Mn$_{7}$Ti$_{2}$O$_{18}$ in C2/m, double counting: following, kelvin: 600 | PBEsol+DMFT at 600 K, paramagnetic | computed paramagnetic-phase band gap from dynamical mean-field theory: 1.8 eV | largest screened local moment along one axis from paramagnetic DMFT: 2.94 μ_B | maximum root-mean-square z component of the instantaneous local moment in DMFT: 3.15 μ_B
CaCu$_{3}$V$_{4}$O$_{12}$ in R$\bar{3}$, double counting: fixed, kelvin: 600 | r2SCAN+DMFT at 600 K with a fixed double counting, paramagnetic | computed paramagnetic-phase band gap from dynamical mean-field theory: 0.0 eV | largest screened local moment along one axis from paramagnetic DMFT: 0.40 μ_B | maximum root-mean-square z component of the instantaneous local moment in DMFT: 1.59 μ_B
chromium(III) borate (CrBO$_{3}$) in R$\bar{3}$c, double counting: following, kelvin: 600 | r2SCAN+DMFT at 600 K, paramagnetic | computed paramagnetic-phase band gap from dynamical mean-field theory: 3.5 eV | largest screened local moment along one axis from paramagnetic DMFT: 2.95 μ_B | maximum root-mean-square z component of the instantaneous local moment in DMFT: 3.08 μ_B